PBEsol predicts that Re_2 on clean distorted-cubic TaN(100) (most favorable stacked or standing-up configuration) (remark: a soft, vacancy-free slab, unlike the real crystal) has a shortest intracluster Re–Re distance of 2.18 Å, a minimum distance to surface N atoms of 2.17 Å, a qB(cluster) of 0.01 e, a net Hirshfeld spin moment of the cluster of 1.9 Bohr magnetons and an adhesion energy relative to the free cluster frozen in its supported geometry (positive = bound) of 3.97 eV.
PBEsol predicts that Re_4 on clean RuAl(110) (most favorable stacked or standing-up configuration) has a shortest intracluster Re–Re distance of 2.37 Å, a minimum distance to surface Ru atoms of 2.40 Å, a qB(cluster) of -0.82 e, a net Hirshfeld spin moment of the cluster of 0.0 Bohr magnetons and an adhesion energy relative to the free cluster frozen in its supported geometry (positive = bound) of 13.80 eV.